r²SCAN+rVV10 run on Hf0.5Zr0.5O2 in space group Pca2₁ (No. 29), (001) thin film under +1% biaxial strain, one quasirandom Hf16Zr16O64 supercell finished: effective coordination number of Hf = 6.7, average bond length of Hf = 2.140 Å, effective coordination number of Zr = 6.7, average bond length of Zr = 2.153 Å, effective coordination number of O = 3.4, average bond length of O = 2.145 Å
r²SCAN+rVV10 run on P42/nmc-phase HfO2 (tetragonal), lattice-matched to the polar phase's (001) plane under -1% biaxial strain, in its own preferred orientation by energy finished: effective coordination number of Hf = 6.7, average bond length of Hf = 2.134 Å, effective coordination number of O = 3.3, average bond length of O = 2.134 Å